Computed values

When layered hexagonal (held flat) AlN with Zn on 16.7% of the cation sites and Zr on 16.7% of the cation sites (clamped to the wurtzite phase's (0001) plane at +1% biaxial strain, one quasi-random Al32Zn8Zr8N48 cell) is calculated with r²SCAN+rVV10, the volume per cation site is 20.99 Å³, the c/a ratio is 1.408 and the mean in-plane stress (positive if tensile) is -18.0 GPa.